Simulation summary

With r²SCAN, we obtain for vacancy-ordered double perovskite rubidium hexabromostannate ((001) plane strained biaxially by +1.5%) a volume of 35.0 Å³/atom.